compound, space group, functional, formation energy [eV per atom]
Sn2GaY8, C2/m, r²SCAN, -0.45
CaMgTi2O6, C2/c, r²SCAN, -3.25
Ni3Sn2Se2, R-3m, r²SCAN, -0.26
CsSi, I41/acd, r²SCAN, -0.15
Sn8Ni3Mg4, P-4m2, r²SCAN, -0.09
CrNaSeS, R3m, r²SCAN, -1.18
In4YSr3, P4/mmm, r²SCAN, -0.56
In2ZnPt2PdZr3, Amm2, r²SCAN, -0.86
Ni16Mn6As7, Fm-3m, r²SCAN, -0.30
Ni5Ce2C3, P4/mbm, r²SCAN, -0.31
C5H10CuO6, P21, r2SCAN+rVV10, -0.70
HfMnSr2Se5, Cmc21, r2SCAN+rVV10, -1.75
AlRb6P3, P21/m, r2SCAN+rVV10, -0.52
HgCuRa2O4, P4/mmm, r²SCAN, -1.73
EuLa2B2N4, Immm, r²SCAN, -1.42
Sn3PdRh2La3, P-62m, r²SCAN, -0.94